Calculated properties

| crystal | method | remark | result |
|---|---|---|---|
| dimolybdenum boride–6H-SiC (0001) interface | r2SCAN | - | interface energy 2.36 J/m² |
| Nb6C5–In2AsP (001) interface | r2SCAN | - | interface energy 0.98 J/m² |
| molybdenum trioxide (100) [Pnma] covered by yttrium disilicide (103) [I41/amd] | r2SCAN+rVV10 | - | shortest distance across 1.65 Å; interface dipole -2.24 eV |
| HfGeTe4 (010) [Cmc21] covered by calcium stannate (100) [Pnma] | r2SCAN+rVV10 | - | work of separation 0.44 J/m²; shortest distance across 2.44 Å; interface dipole -0.08 eV |
| crystalline Ni3Ru on an a-Al2O3 substrate, with 4.5 O/nm² at the interface | r2SCAN | a learned potential made the glass | work function of the parted electrode 5.869 eV; unrelaxed work of separation 1.732 J/m² |
| P21/c Ag2SiS3(001) on Fm-3m LaP(100) | r2SCAN+rVV10 | - | work of separation 0.81 J/m²; shortest distance across 2.39 Å; interface dipole 0.72 eV |
| CuSr on an a-SiO2 substrate | r2SCAN | a learned potential made the glass | effective work function 2.807 eV; work function of the parted electrode 2.531 eV |
| rock salt-structured magnesium oxide (001)–niobium (110) interface | r2SCAN+rVV10 with HSE06 band edges | - | electron barrier 2.63 eV |
| Mo3Co on amorphous HfO2 | r2SCAN | a learned potential made the glass | work function of the parted electrode 4.121 eV; unrelaxed work of separation 2.684 J/m² |
| Hf3Rh5–gallium phosphide (100) interface | r2SCAN with HSE06 band edges | this method failed its lab check | electron barrier 1.10 eV; hole barrier 1.13 eV |
| amorphous Ta0.8Al0.2O2.3 on 4H-SiC | r2SCAN with hybrid band edges | a learned potential made the glass; this method failed a lab check: barrier for electrons | electron barrier 0.256 eV |
| copper gallium diselenide (101) [I-42d] covered by tantalum diboride (10-11) [P6/mmm] | r2SCAN+rVV10 | this method failed a lab check: work of separation | work of separation 1.08 J/m² |
| SrHf0.5Sn0.5O3/potassium tantalate interface on a (001) SrHf0.5Sn0.5O3 substrate | a dielectric-dependent hybrid with spin–orbit coupling | this method failed a lab check: barrier for electrons | electron barrier from the first layer into the second -2.500 eV |
| a-Si0.7Sc0.3O1.85 in contact with silicon | r2SCAN with hybrid band edges | a learned potential made the glass; this method failed its lab check | electron barrier 2.413 eV; hole barrier 4.725 eV |
| MoIr on AlN(0001) | r2SCAN | - | interface energy 2.48 J/m² |
| Zr2Rh–4H-SiC (0001) interface | r2SCAN with HSE06 band edges | this method failed its lab check | electron barrier 1.17 eV; hole barrier 1.96 eV |